DFT results

Calculations on TiSi2(110) (C49 phase) with a clean, flat Si-terminated surface (cut with its top layer 0.40 Å above the next (Si) layer, primitive surface cell) with DFT-r2SCAN (remark: not checked against measurements) yield a R_inter (fraction of electrons reflected into another band) of 0.12. Calculations on fcc Ir(310) with a flat, clean surface (primitive surface cell) with DFT-r2SCAN (remark: not checked against measurements) yield a R_inter (fraction of electrons reflected into another band) of 0.41.